Simulation summary

1. Zr3PtRhPdAlIn2 in No. 6: r²SCAN average distance between Rh and its 9 nearest neighbours 2.813 Å, average distance between Pt and its 9 nearest neighbours 2.855 Å
2. ZrTi2VN4 in No. 22, neutral vacancy on the nitrogen sublattice (v_N) (next to 3 Ti, 1 V and 2 Zr), 32-atom simulation cell: r²SCAN density of electronic states g(E) within roughly 0.4 eV on either side of the Fermi level 0.375 states/eV per atom, spin polarization near E_F -3.76 %, M_tot per cell 1.511 μB, maximum local spin moment 1.820 μB
3. MgZrZn2 in No. 123, (110) slab, 6.5 Å thin film: GGA-PBEsol density of electronic states g(E) within roughly 0.2 eV on either side of the Fermi level 0.771 states/eV per atom
4. Ag2AuVS4 in No. 121: SCAN density of electronic states g(E) within roughly 0.4 eV on either side of the Fermi level 0.228 states/eV per atom
5. Ga4Se3S in No. 12, isolated sheet, 2L: rVV10 CBM effective mass 0.14 m₀
6. Mo3VTe8 in No. 187, neutral vacancy on the tellurium sublattice (v_Te) (site 3 of 4), 36-atom simulation cell: rVV10 M_tot per cell 4.97 μB, maximum local spin moment 1.014 μB
7. NbO in No. 221, copper incorporated on the niobium sublattice (Cu_Nb), 1/12 substitution: r²SCAN substitution energy 2.60 eV
8. chalcopyrite AgGaS2, selenium incorporated on the silver sublattice (Se_Ag), 1/8 substitution: r²SCAN substitution energy 2.20 eV
9. Ca2Pt3Sn in No. 166: r2SCAN+rVV10 density of electronic states g(E) within roughly 0.4 eV on either side of the Fermi level 0.419 states/eV per atom
10. Sc4SnSe2S in No. 74: HSE density of electronic states g(E) within roughly 0.4 eV on either side of the Fermi level 0.350 states/eV per atom, Sc4SnSe3–Sc4SnS3 mixing energy (Cmmm endmembers as reference) 19.47 meV per atom
11. Sr2Ag2ZrS5 in No. 12, (010) slab, 7.7 Å thin film: LDA CBM depth below vacuum 3.82 eV
12. NbRu5Si4 in No. 123, (110) slab, 8.2 Å thin film: HSE (remark: doubtful: it includes the strain energy of another functional's geometry) surface energy per unit area 2.28 J m⁻²